DFT results

crystal & system & theory & remark & result \\
\hline
aqueous [Fe(C₆H₄O₂)(H₂O)₄] complex & octahedral, quintet, ligand bound by 2 phenolic O; ligand, in any protonation state: catecholate & ωB97M-V/SMD//B3LYP-D4 with no outer waters & - & IAO partial charge of Fe 1.39 e; intrinsic atomic orbital charge on the catecholate ligand -1.69 e; mean IAO partial charge on the H₂O ligands 0.07 e; intrinsic atomic orbital (IAO) charge of the most positive hydrogen 0.430 e; atomic spin population of iron 3.76 \\
[Fe(C₃H₄N₂)(H₂O)₅]²⁺(aq) & octahedral, quintet, ligand bound by 1 ring N, protonated at ring N; ligand, in any protonation state: pyrazole & ωB97M-V/SMD//B3LYP-D4 with no outer waters & - & IAO partial charge of Fe 1.43 e; intrinsic atomic orbital charge on the pyrazole ligand 0.12 e; mean IAO partial charge on the H₂O ligands 0.09 e; intrinsic atomic orbital (IAO) charge of the most positive hydrogen 0.437 e; atomic spin population of iron 3.79 \\
aqueous [Fe(C₆H₄O₂)(OH)(H₂O)₃] complex & distorted octahedral, sextet, ligand bound by 2 phenolic O; ligand, in any protonation state: catecholate & ωB97M-V/SMD//B3LYP-D4 with no outer waters & - & IAO partial charge of Fe 1.83 e; intrinsic atomic orbital charge on the catecholate ligand -1.42 e; mean IAO partial charge on the H₂O ligands 0.09 e; sum of IAO atomic charges over the OH ligand -0.68 e; intrinsic atomic orbital (IAO) charge of the most positive hydrogen 0.436 e; atomic spin population of iron 4.24 \\
[Fe(C₃H₆NO₃)(H₂O)₄]²⁺(aq) & octahedral, sextet, ligand bound by 1 alcohol O and 1 carboxyl O, protonated at amine N; ligand, in any protonation state: L-serinate & ωB97M-V/SMD//B3LYP-D4 with no outer waters & - & IAO partial charge of Fe 1.88 e; intrinsic atomic orbital charge on the L-serinate ligand -0.33 e; mean IAO partial charge on the H₂O ligands 0.11 e; intrinsic atomic orbital (IAO) charge of the most positive hydrogen 0.445 e; atomic spin population of iron 4.28 \\
[Fe(CH₃S)(H₂O)₅]²⁺(aq) & octahedral, sextet, ligand bound by 1 thiol S; ligand, in any protonation state: methanethiolate & ωB97M-V/SMD//B3LYP-D4 with no outer waters & a ligand is largely a radical, so the oxidation state is only formal & IAO partial charge of Fe 1.61 e; intrinsic atomic orbital charge on the methanethiolate ligand -0.14 e; mean IAO partial charge on the H₂O ligands 0.11 e; intrinsic atomic orbital (IAO) charge of the most positive hydrogen 0.445 e; atomic spin population of iron 4.03 \\
[Fe(C₄H₅O₄)(OH)(H₂O)₄]⁺(aq) & octahedral, sextet, ligand bound by 1 carboxyl O, protonated at carboxyl O; ligand, in any protonation state: succinate & ωB97M-V/SMD//B3LYP-D4 with no outer waters & - & IAO partial charge of Fe 1.89 e; intrinsic atomic orbital charge on the succinate ligand -0.62 e; mean IAO partial charge on the H₂O ligands 0.08 e; sum of IAO atomic charges over the OH ligand -0.58 e; intrinsic atomic orbital (IAO) charge of the most positive hydrogen 0.443 e; atomic spin population of iron 4.30 \\
[Fe(C₄H₅O₆)(H₂O)₄]²⁺(aq) & octahedral, sextet, ligand bound by 1 alcohol OH and 1 carboxyl O, protonated at alcohol O, carboxyl O and coordinated alcohol O; ligand, in any protonation state: L-tartrate & ωB97M-V/SMD//B3LYP-D4 with no outer waters & - & IAO partial charge of Fe 1.97 e; intrinsic atomic orbital charge on the L-tartrate ligand -0.49 e; mean IAO partial charge on the H₂O ligands 0.13 e; intrinsic atomic orbital (IAO) charge of the most positive hydrogen 0.458 e; atomic spin population of iron 4.36 \\
[Fe(C₆H₅N₃)(H₂O)₅]²⁺(aq) & octahedral, quintet, ligand bound by 1 ring N, protonated at ring N; ligand, in any protonation state: benzotriazole & ωB97M-V/SMD//B3LYP-D4 with no outer waters & - & IAO partial charge of Fe 1.43 e; intrinsic atomic orbital charge on the benzotriazole ligand 0.12 e; mean IAO partial charge on the H₂O ligands 0.09 e; intrinsic atomic orbital (IAO) charge of the most positive hydrogen 0.436 e; atomic spin population of iron 3.79 \\
aqueous [Fe(NO3)2(H2O)4]⁺ & octahedral, sextet, ligand bound by 2 O; ligand, in any protonation state: nitrate & ωB97M-V/SMD//B3LYP-D4 with no outer waters & - & IAO partial charge of Fe 1.97 e; avg. IAO charge on a bound NO₃ ligand -0.73 e; mean IAO partial charge on the H₂O ligands 0.12 e; intrinsic atomic orbital (IAO) charge of the most positive hydrogen 0.454 e; atomic spin population of iron 4.37 \\